Simulation summary

* AlN in P63mc, wurtzite structure, under a constant hydrostatic tension of 2 GPa, in shear on (0001) along [1-100], other stresses relaxed, stress and strain counted from the hydrostatic state: r²SCAN d_min(Al–N) at peak stress (neighbor pairs of the unstrained lattice) 1.86 Å, maximum Al–N bond length at peak stress (bonds as defined in the unstrained crystal) 1.99 Å